First-principles data

| compound | symmetry | case | functional | remark | mean electron effective mass [electron masses] |
|---|---|---|---|---|---|
| TaNbO5 | Pm | -1% uniaxial strain along [001] | LDA | doubtful | 0.60 |